Calculated properties

Compound & Space group & System & Functional & Remark & Result \\
\hline
PtNa$_4$O$_4$ & #87 & - & GGA-PBE & - & density of states within about 0.2 eV of the Fermi level 1.057 states/eV per atom \\
PbSi3C2Ge2 & Cm & -0.5% biaxial strain in the (001) plane & GGA-PBEsol & - & density of states within about 0.2 eV of the Fermi level 0.234 states/eV per atom; energy relative to the unstrained cell 0.543 meV/atom; mean in-plane stress, positive in tension -0.892 GPa \\
Sn$_4$Ge$_3$ & #12 & - & WC+SOC & - & density of states within about 0.2 eV of the Fermi level 0.483 states/eV per atom \\
Bi$_2$O$_2$Te & #139 & - & GGA-PBE & - & density of states within about 0.2 eV of the Fermi level 0.048 states/eV per atom \\
Fe2PBr & R-3m & - & WC & doubtful & density of states within about 0.2 eV of the Fermi level 0.516 states/eV per atom; spin polarisation near the Fermi level -65.71 % \\
Pb$_3$Sn & #115 & on the lattice of GePb3 & SCAN & - & density of states within about 0.2 eV of the Fermi level 0.194 states/eV per atom \\
NiCo$_2$Si$_6$ & #139 & - & r2SCAN meta-GGA & - & density of states within about 0.2 eV of the Fermi level 0.229 states/eV per atom \\
NiAl3 & R-3m & +1.5% biaxial strain in the (0001) plane & GGA-PBE & - & density of states within about 0.2 eV of the Fermi level 0.320 states/eV per atom \\